Calculated properties

Crystal; Symmetry; Case; Functional; Remark; Result
Ti8Si2C3N3; P-3m1; -; MACE-MPA-0 (machine-learned potential); -; "elastic constant C44 163.6 GPa; Poisson's ratio (Hill average) 0.217"
MoReS4; Cm; -; vdW-DF-C09; -; calculated smallest direct gap 0.512 eV
Bi₂Ca₃NSc; No. 71; -; optB88-vdW; -; density of states within about 0.4 eV of the Fermi level 0.097 states/eV per atom
BaSrAg2Zn2; P-3m1; neutral Ag vacancy, 24-atom cell; GGA-PBEsol; -; density of states within about 0.4 eV of the Fermi level 0.651 states/eV per atom
NbCo4Ni; F-43m; Hf substituting for Nb, 1 in 4; HISS; doubtful; net spin moment of the cell 27.04 μB
As₂Cl₉Cs₃; No. 164; neutral cesium vacancy (V_{Cs}) (site 1 of 2), relative to the pure elements, supercell of 28 atoms; AM05; doubtful: it includes the strain energy of another functional's geometry; defect formation energy 5.46 eV
Mo₂SSe₂Te; No. 6; -; revTPSS; doubtful: it includes the strain energy of another functional's geometry; energy of formation -0.57 eV per atom
(101)-oriented AsBaSc surface; No. 129; 4.0 Å slab; r²SCAN; -; surface energy 0.68 J/m²
Mg3Ni4P4; C2/m; -; BEEF-vdW; -; density of states within about 0.4 eV of the Fermi level 0.448 states/eV per atom
S₃SeZn₄; No. 8; -; DD-r2SCANH; -; "calculated widest gap near the Fermi level 3.250 eV; calculated gap between filled and empty levels 3.250 eV"
Al₄Ba₂CuGa₃; No. 21; -; HSE; -; density of states within about 0.4 eV of the Fermi level 0.290 states/eV per atom
Hf₂Te₆Ti; No. 164; iodine replacing tellurium (I_{Te}) (site 1 of 3), substituted fraction x = 1/24; rVV10; -; substitution energy -0.44 eV
clinopyroxene magnesium metagermanate; -; zinc replacing magnesium (Zn_{Mg}) (site 1 of 2), substituted fraction x = 1/8; r²SCAN; -; substitution energy 3.09 eV
Ba₃LaO₄; No. 31; -; r²SCAN; -; volume 23.8 Å³ per atom
(101)-oriented Ge₂MnZr surface; No. 129; 10.4 Å slab; r2SCAN+rVV10; -; work function 4.75 eV
GaInSe₂; No. 156; two-dimensional structure, number of layers: 3; HSE06@PBE; -; calculated band gap 1.56 eV